Calculated properties

DFT-r2SCAN gives zinc on the platinum site (Zn(Pt)) in A15 Nb₃Pt (space group Pm3̄n) (1 of 8 replaced) a lattice constant a of 5.168 Å, a mean distance from the doped site to its 12 nearest neighbours of 2.857 Å and a change in volume per atom of -0.170 %.